Simulation summary

compound; space group; case; method; result
Cu5Mn2(PO4)4(OH)2; P-1; -; r2SCAN+U; electron m* at 8° relative to the c axis 12 m0
YAg3Zn8; P3m1; -; DFT-r2SCAN; "imaginary part of the interband dielectric function at 0.5 eV 111; imaginary part of the interband dielectric function at 0.75 eV 56; imaginary part of the interband dielectric function at 1 eV 63; imaginary part of the interband dielectric function at 1.25 eV 42; imaginary part of the interband dielectric function at 1.5 eV 32; imaginary part of the interband dielectric function at 2 eV 23"
Cs3TlMn2Br9; P-3m1; -; r2SCAN+U+rVV10; "Fermi-level DOS projected onto Tl 6s orbitals (per eV per Tl atom) 0.82; Fermi-level DOS projected onto Tl 6p orbitals (per eV per Tl atom) 0.003; Fermi-level DOS projected onto Mn 3d orbitals (per eV per Mn atom) 0.092; Fermi-level DOS projected onto Br 4p orbitals (per eV per Br atom) 0.13"
C4H14F6N2O6P2U2; P21/c; -; r2SCAN+rVV10 shifted to the HSE06 gap; "principal index of refraction at λ = 589 nm with vibration direction 44° from c 1.60; index of refraction for b-polarized light (589 nm) 1.64; index of refraction at 30° to the a-axis for a wavelength of 589 nm 1.64"
Ba8Pd2PtAu; P2/m; -; DFT-r2SCAN; density of states at the Fermi level 0.44 per eV per atom
Sr2AuGa3Ge4; P-4m2; -; DFT-r2SCAN; formation energy -0.39 eV per atom
Ba3Er2Cu2PtO10; C2/m; -; DFT-r2SCAN; "b-axis electron effective mass 17 m0; electron effective mass m_e* along the a direction 20 m0"
PdPtSb; Pnma; 121Sb Mössbauer spectrum; DFT-r2SCAN; "Sb Mössbauer isomer shift with respect to InSb 0.96 mm/s; nuclear quadrupole coupling constant of antimony -7.02 mm/s; zz component of the Sb electric-field-gradient tensor in its principal axis system 16.0 ×10²¹ V/m²; Sb quadrupolar asymmetry parameter η_Q 0.19"
LaCoCuGe2; I-4m2; -; DFT-r2SCAN; "zz component of the La electric-field-gradient tensor in its principal axis system 0.61 ×10²¹ V/m²; La quadrupolar asymmetry parameter η_Q 0.00; La NQCC (absolute value) 3.06 MHz; highest zero-field quadrupole resonance frequency of the La nuclei 0.656 MHz; zz component of the Co electric-field-gradient tensor in its principal axis system -3.02 ×10²¹ V/m²; Co quadrupolar asymmetry parameter η_Q 0.00"
Sr2Ir2Zn3; C2/m; -; DFT-r2SCAN; "nearest-neighbour bond length d(Ir–Zn) 2.54 Å; nearest-neighbour bond length d(Sr–Ir) 3.05 Å"
Ni(IO3)2·4H2O; P2_1/c; -; r2SCAN+rVV10; "nearest-neighbour bond length d(H–O) 0.98 Å; nearest-neighbour bond length d(I–O) 1.81 Å; nearest-neighbour bond length d(Ni–O) 2.01 Å"
C12H11IN2S; Cc; -; r2SCAN+rVV10; "hull distance 228 meV per atom; atomisation energy per atom 4.90 eV per atom; density 1.88 g cm⁻³; E_form (SOC) 0.004 eV per atom"
CsHg5Cl11; C2/m; -; r2SCAN+rVV10; "density-of-states mass m_d* for holes 6.4 m0; effective density of states in the valence band at 300 K 4e+20 per cm³; ΔE(VB1–VB2) 0.01 eV"
ScInGa2; P4/mmm; -; DFT-r2SCAN; "Re(ε) at 633 nm -15; absorptive part ε_2 of the complex permittivity for 633 nm light 36"
RbBiH2F8; P-1; -; r2SCAN+rVV10; "mean Rb Bader volume 26.0 Å³; mean Bi Bader volume 11.5 Å³; mean H Bader volume 1.1 Å³; mean F Bader volume 16.0 Å³"
Zr3IrCu2Al3; P-62m; -; DFT-r2SCAN; "σ_abs/V for a small spherical nanoparticle in water at λ = 400–700 nm 15 μm²/μm³; σ_abs/V for a small spherical nanoparticle in water at λ = 700–1350 nm 5.4 μm²/μm³"
La2Ni4Sn3Ge; P-4m2; -; DFT-r2SCAN; "n(Ge 4p) per atom summed over filled states 2.9; Ge 4p-band center vs. E_F (occupied states) -3.07 eV"
Fe3IrSi4; R3; -; DFT-r2SCAN; elastic tensor component C15 -7.1 GPa
Cs2Pb2O3; I2_13; -; DFT-HSE06; calculated band gap 2.46 eV
LaPd2; Cmcm; -; DFT-r2SCAN; density of states at the Fermi level 0.43 per eV per atom
Ag2CdMnBr6; R3; -; r2SCAN+U+rVV10; formation energy -0.82 eV per atom
La6PtSe3S2; C2/m; -; r2SCAN+rVV10; "Fermi-level DOS projected onto La 5d orbitals (per eV per La atom) 0.70; Fermi-level DOS projected onto La 4f orbitals (per eV per La atom) 0.12; Fermi-level DOS projected onto Pt 5d orbitals (per eV per Pt atom) 0.091; Fermi-level DOS projected onto Se 4p orbitals (per eV per Se atom) 0.072; Fermi-level DOS projected onto S 3p orbitals (per eV per S atom) 0.045"
RaCo2P2; I4/mmm; -; DFT-HSE06; calculated band gap 0.00 eV
Sr4Sn5Si2; P2/m; -; DFT-r2SCAN; "n(Sn 5s) per atom summed over filled states 1.6; Sn 5s-band center vs. E_F (occupied states) -7.24 eV; n(Sn 5p) per atom summed over filled states 3.1; Sn 5p-band center vs. E_F (occupied states) -2.42 eV; n(Si 3p) per atom summed over filled states 3.3; Si 3p-band center vs. E_F (occupied states) -3.21 eV"
ReTc; P-6m2; -; DFT-r2SCAN; "Tc NQCC (absolute value) 17.2 MHz; highest zero-field quadrupole resonance frequency of the Tc nuclei 2.87 MHz"
ScNiIr2; P4/mmm; -; DFT-r2SCAN; volume 14.2 Å^3/atom
SrAlAs; Pnma; -; r2SCAN+rVV10; "elastic tensor component C44 31.7 GPa; elastic tensor component C55 36.2 GPa; elastic tensor component C66 41.6 GPa"
Cs2NbSBr5; I4mm; -; r2SCAN+rVV10; electron band mass 1.70 m0
BaSr2ZrO5; Immm; -; DFT-r2SCAN; "dE_g/dP 10.7 meV/GPa; calculated dE_g/d ln V -1.16 eV; calculated logarithmic volume derivative of the minimum direct bandgap -1.20 eV; incompressibility K 109 GPa"
TlInGeSe3; P2_1/m; -; r2SCAN+rVV10; "mean Tl Bader volume 30.2 Å³; mean In Bader volume 16.4 Å³; mean Ge Bader volume 18.2 Å³; mean Se Bader volume 31.7 Å³"
Sc2MgZr2; P-3m1; -; DFT-r2SCAN; "zz component of the Sc electric-field-gradient tensor in its principal axis system 0.14 ×10²¹ V/m²; Sc quadrupolar asymmetry parameter η_Q 0.00; Sc NQCC (absolute value) 0.753 MHz; highest zero-field quadrupole resonance frequency of the Sc nuclei 0.161 MHz; zz component of the Mg electric-field-gradient tensor in its principal axis system -1.72 ×10²¹ V/m²; Mg quadrupolar asymmetry parameter η_Q 0.00"
NbNi2Te3; P2_1/m; -; r2SCAN+rVV10; "n(Te 5p) per atom summed over filled states 4.2; Te 5p-band center vs. E_F (occupied states) -3.39 eV"